Simulation summary

With MACE-MPA-0 (machine-learned potential), we obtain for VSnS3Se [Ima2] a ΔEf of -0.54 eV atom⁻¹.